Calculations on a Pca2_1 Hf₀.₅Zr₀.₅O₂(001) ferroelectric capacitor with RuAl(110) top and bottom electrodes in short circuit (8 cation planes thick, ordered alloy, CsCl-type RuAl strained to fit the film, abrupt single-domain model, polarization counted from cubic fluorite, with 1/2 H added for each outermost cation at its top interface, polarized away from the top interface, planes counted from the interface that the polarization points away from) with r2SCAN+rVV10 (remark: not checked against measurements) yield a mean cation Bader charge in cation plane 7 of 2.66 e and a mean cation Bader charge in cation plane 8 of 2.34 e.